{"compound": "amorphous HfO2 with 6.7 OH per nm²", "system": "reaction C4H4N* + H* → pyrrole at a full inhibitor layer of pyrrole (bound by pyrrole + OH* → C4H4N* + H2O; 3.3 per nm²), 1.19 nm² cell", "method": "optB88-vdW//r2SCAN+rVV10", "remark": "r2SCAN+rVV10 missed its lab check on layers' densities and losses; one patch of a glass that a learned potential made", "ΔE‡ [eV]": 0.53, "heat of reaction at the DFT energy level (ΔE), to adsorbed products [eV]": 0.20, "overall reaction energy to the desorbed, non-interacting products [eV]": 1.01, "byproduct desorption energy, E_des [eV]": 0.81}